Task: estimate the r²SCAN result for LuCuO2 (P63/mmc, #194).
Answer: shear modulus of elasticity 39 GPa and elastic modulus (E) 108 GPa

Task: estimate the r²SCAN+U result for Ba3Cu26O16 (R32, #155) (temperature: 300).
Answer: maximum directional κL at 300 K from the r2SCAN+U phonon Boltzmann transport equation 0.75 W/(m K), average lattice thermal conductivity of the isotopically pure crystal at 300 K (BTE, r2SCAN+U) 0.72 W/(m K), relative weight of four-phonon processes in the scattering of heat-conducting phonons at 300 K (r2SCAN+U Boltzmann transport) 17.4 %, MFP above which phonons contribute half of κL at 300 K from the Boltzmann transport equation with r²SCAN+U 8.7 nm, lattice thermal conductivity along the a axis at 300 K from the Boltzmann transport equation with r2SCAN+U 0.70 W/(m K) and r2SCAN+U phonon thermal conductivity in the b direction at 300 K from the Boltzmann transport equation 0.70 W/(m K)

Task: estimate the r²SCAN+U result for WSiO4 (I41/amd, #141) (spin-restricted).
Answer: atomic volume 10.6 Å³/atom

Task: estimate the r²SCAN+U, with HSE06's ε∞ result for MnTiGeO5 (Pnma, #62).
Answer: highest phonon frequency at Γ with the non-analytical term correction 972 1/cm and zero-frequency birefringence 0.61